AgCd2AlTe4 (I-42m); PET-MAD-S 1.6+D3(BJ) (machine-learned potential); elastic constant C44 19.54 GPa; highest zone-centre vibration of the computed cell 299.3 cm⁻¹; Poisson's ratio (Hill average) 0.359; longitudinal speed of sound in a polycrystal 3.331 km/s; transverse speed of sound in a polycrystal 1.560 km/s; elastic Debye temperature 164.3 K
Ba2MgAl2As4 (C2/m); SCAN+rVV10; hole mass (harmonic mean over directions) 0.492 m_e
HNiOCl (Cm), Sb substituting for Ni, 1 in 9; PBEsol; lattice constant a 5.747 Å; lattice constant b 3.310 Å; lattice constant c 5.789 Å; mean distance from the doped site to its 3 nearest neighbours 2.292 Å; change in volume per atom 3.998 %
TiFe4Au (F-43m), W substituting for Ti, 1 in 4; PBEsol+DMFT; largest lasting moment of a d shell in the paramagnet 1.587 μB; largest instantaneous moment of a d shell 2.275 μB
Sc5GaN6 (Pmmm), O_N (site 2 of 4), 1 out of 24; MACE-MPA-0 (machine-learned potential); substitution energy -3.56 eV
BSe (R-3m), sheet, 1 layer; HSE06+D3(BJ); share of 589 nm light that the free film absorbs 0.000 %; share of 193 nm light that the free film absorbs 30.50 %
ScInS3 (Cmc21), isolated sheet, number of layers: 2; r2SCAN+D3(BJ); electron affinity 4.50 eV
MgC2 (P42/mnm); HSE06; lattice constant a 3.926 Å; lattice constant c 4.944 Å; vs measured: a = 3.92, c = 5.02 Å (tetragonal)